compound & symmetry & method & remark & average distance from the Au site to its first coordination shell [Å] \\
\hline
Rb2Na2Au2SbP & Pm & PBEsol & doubtful & 2.391 \\
RuAu2O2F4 & No. 12 & PBEsol & - & 1.977 \\
CsRbAu6Se4 & Cm & r²SCAN & - & 3.073 \\